First-principles data

DFT-PBE predicts that Cr2Pt5Al (P4/mmm) has a calculated density of 15.36 g/cc, a formation energy with respect to competing phases of 77 meV per atom, an atomisation energy per atom of 5.36 eV per atom and an electronic density of states at the Fermi level N(E_F) of 0.68 per eV per atom.
DFT (r2SCAN) predicts that Ti2NbMo2Sb4 (Cm) (non-spin-polarized) has a calculated density of 7.77 g/cc, an atomisation energy per atom of 4.46 eV per atom and an electronic density of states at the Fermi level N(E_F) of 0.589 per eV per atom.
r2SCAN+rVV10 gives MgTlBi (P-62m) a calculated density of 8.29 g/cc, a formation energy with respect to competing phases of 83 meV per atom, an atomisation energy per atom of 2.35 eV per atom and an electronic density of states at the Fermi level N(E_F) of 0.33 per eV per atom.
r2SCAN+D4 predicts that As2O3 (Fdd2) has a calculated density of 3.92 g/cc and a formation energy with respect to competing phases of 51 meV per atom. Experimentally, As2O3 (phase not stated) has a density of 3.86 g/cm³ (printed as specific gravity).
DFT (r2SCAN) gives Na4CrSe2Br3 (R-3m) a calculated density of 3.84 g/cc, a formation energy with respect to competing phases of 32 meV per atom and an atomisation energy per atom of 3.18 eV per atom.
DFT (r2SCAN) predicts that CsLa2CuSe6 (C2/m) has a calculated density of 5.20 g/cc, a formation energy with respect to competing phases of -5 meV per atom and an atomisation energy per atom of 4.27 eV per atom.
DFT-PBE predicts that ReO3 (Pnna) has a calculated density of 6.91 g/cc, a formation energy with respect to competing phases of 187 meV per atom, an atomisation energy per atom of 5.79 eV per atom and an electronic density of states at the Fermi level N(E_F) of 0.38 per eV per atom. In the lab, ReO3 (Pm-3m) shows a density of 7.43 g/cm³.
DFT (r2SCAN) predicts that EuPd2Bi2 (P4/nmm) has a calculated density of 10.35 g/cc, a formation energy with respect to competing phases of 21 meV per atom, an atomisation energy per atom of 3.61 eV per atom and an electronic density of states at the Fermi level N(E_F) of 0.53 per eV per atom.
DFT (r2SCAN) predicts that CaRh2O4 (Pnma) has a calculated density of 6.79 g/cc, a formation energy with respect to competing phases of -44 meV per atom and an atomisation energy per atom of 5.12 eV per atom.
DFT (r2SCAN) gives Ca2BN2(N3) (R-3m) a calculated density of 2.17 g/cc, a formation energy with respect to competing phases of 34 meV per atom and an atomisation energy per atom of 5.14 eV per atom.
r2SCAN+rVV10 predicts that YbTa2Te4 (Pmm2) has a calculated density of 9.01 g/cc, a formation energy with respect to competing phases of 204 meV per atom and an atomisation energy per atom of 4.75 eV per atom.
DFT (r2SCAN) gives ZrPtP (P63/mmc) a calculated density of 10.25 g/cc, a formation energy with respect to competing phases of 99 meV per atom, an atomisation energy per atom of 6.10 eV per atom and an electronic density of states at the Fermi level N(E_F) of 0.48 per eV per atom.
DFT (r2SCAN) predicts that LiCo3Rh4 (P4/mmm) has a calculated density of 9.69 g/cc, a formation energy with respect to competing phases of 18 meV per atom, an atomisation energy per atom of 4.74 eV per atom and an electronic density of states at the Fermi level N(E_F) of 0.55 per eV per atom.
DFT (r2SCAN) predicts that RbAu (Pm-3m) has a calculated density of 6.82 g/cc, a formation energy with respect to competing phases of 24 meV per atom and an atomisation energy per atom of 2.39 eV per atom. Experimentally, it has a density of 6.78 g/cm³ (CsCl type).
DFT-PBE predicts that V2B2As (Cmmm) has a calculated density of 6.30 g/cc, a formation energy with respect to competing phases of 314 meV per atom, an atomisation energy per atom of 5.63 eV per atom and an electronic density of states at the Fermi level N(E_F) of 0.84 per eV per atom.
DFT-PBE gives CsCr2Cl6 (Fd-3m) a calculated density of 2.93 g/cc, a formation energy with respect to competing phases of 63 meV per atom, an atomisation energy per atom of 3.25 eV per atom and an electronic density of states at the Fermi level N(E_F) of 0.47 per eV per atom.
DFT (r2SCAN) gives FeRuF6 (R-3) a calculated density of 4.52 g/cc, a formation energy with respect to competing phases of 14 meV per atom and an atomisation energy per atom of 4.25 eV per atom.
DFT-PBE gives CsGaSe2 (C2/c) a calculated density of 4.07 g/cc, a formation energy with respect to competing phases of -61 meV per atom and an atomisation energy per atom of 3.14 eV per atom.
DFT (r2SCAN) predicts that YIrGa2 (P63/mmc) has a calculated density of 9.29 g/cc, an atomisation energy per atom of 5.02 eV per atom and an electronic density of states at the Fermi level N(E_F) of 0.52 per eV per atom.
DFT (r2SCAN) gives KCa2CuO2Cl3 (P4/nmm) a calculated density of 2.94 g/cc, a formation energy with respect to competing phases of 52 meV per atom and an atomisation energy per atom of 4.33 eV per atom.
DFT (r2SCAN) predicts that Ni2CrO5 (I41/amd) has a calculated density of 4.59 g/cc, a formation energy with respect to competing phases of 46 meV per atom, an atomisation energy per atom of 4.86 eV per atom and an electronic density of states at the Fermi level N(E_F) of 0.03 per eV per atom.
DFT (r2SCAN) predicts that Na2Ba4W2O11 (Amm2) has a calculated density of 6.35 g/cc, a formation energy with respect to competing phases of -49 meV per atom and an atomisation energy per atom of 5.80 eV per atom.
DFT-PBE predicts that ZrGeTe (P4/nmm) has a calculated density of 7.03 g/cc, a formation energy with respect to competing phases of -45 meV per atom, an atomisation energy per atom of 4.91 eV per atom and an electronic density of states at the Fermi level N(E_F) of 0.15 per eV per atom. Experimentally, it has a density of 7.66 g/cm³ (tetragonal, X-ray density).
DFT-PBE gives L21 Ni2MnAl a calculated density of 6.82 g/cc, a formation energy with respect to competing phases of 16 meV per atom, an atomisation energy per atom of 4.60 eV per atom and an electronic density of states at the Fermi level N(E_F) of 0.65 per eV per atom.
r2SCAN+D4 gives Li4BiSe2I3 (P-3m1) a calculated density of 4.87 g/cc and an electronic density of states at the Fermi level N(E_F) of 0.063 per eV per atom.
DFT (r2SCAN) predicts that GdYSc4Al4 (P-4n2) has a calculated density of 3.90 g/cc, a formation energy with respect to competing phases of 31 meV per atom, an atomisation energy per atom of 4.24 eV per atom and an electronic density of states at the Fermi level N(E_F) of 0.56 per eV per atom.
r2SCAN+rVV10 gives CsCrBr3 (Cmcm) a calculated density of 4.53 g/cc, a formation energy with respect to competing phases of 12 meV per atom and an atomisation energy per atom of 3.25 eV per atom.
DFT (r2SCAN) gives RbMgRu4AlAs3 (I4/mmm) a calculated density of 6.35 g/cc, a formation energy with respect to competing phases of 126 meV per atom, an atomisation energy per atom of 4.40 eV per atom and an electronic density of states at the Fermi level N(E_F) of 0.38 per eV per atom.
DFT (r2SCAN) predicts that Na2Rh3PdB4 (C222) has a calculated density of 5.94 g/cc, a formation energy with respect to competing phases of 31 meV per atom, an atomisation energy per atom of 5.03 eV per atom and an electronic density of states at the Fermi level N(E_F) of 0.18 per eV per atom.
r2SCAN+rVV10 gives K3Ag3As2 (R-3m) a calculated density of 4.56 g/cc, a formation energy with respect to competing phases of -31 meV per atom and an atomisation energy per atom of 2.72 eV per atom.
r2SCAN+rVV10 predicts that Sc3C2Cl (C2/m) has a calculated density of 3.72 g/cc, a formation energy with respect to competing phases of 69 meV per atom and an atomisation energy per atom of 6.07 eV per atom.
DFT (r2SCAN) predicts that Mn7As8 (P-3m1) has a calculated density of 6.11 g/cc, a formation energy with respect to competing phases of 31 meV per atom, an atomisation energy per atom of 3.42 eV per atom and an electronic density of states at the Fermi level N(E_F) of 0.40 per eV per atom.